Computed values

[PBEsol (partly with r2SCAN force constants) + T-matrix and Boltzmann transport] 4H-SiC in P63mc, Pd on Si's site, 4H polytype, hexagonal (h) Si site, charge -1, 3 unpaired electrons, no free-carrier scattering, averaged over directions (remark: the same calculation in r2SCAN missed its lab check on dopants that give free carriers; the defect's scattering is probably a little low; leaves out scattering by the defect's spin or reorientation; from a small supercell, whose images affect the defect strongly): threshold defect concentration (lowering the lattice thermal conductivity at 300 K by 10%) = 1.1e+18 cm⁻³, threshold defect concentration (lowering the lattice thermal conductivity at 300 K by 50%) = 4e+19 cm⁻³
[LDA] polar Pca2₁ phase of HfO2 with 3.12 cat.% Ca and compensating vacancies on 1.56% of O sites, (001) film, +3% biaxial strain, Hf31CaO63 SQS cell, single domain, axis 1 = long axis, axis 3 ∥ P (fluorite reference) (remark: not checked against measurements): elastic constant C44 = 83 GPa, elastic constant C55 = 64 GPa, elastic constant C66 = 100 GPa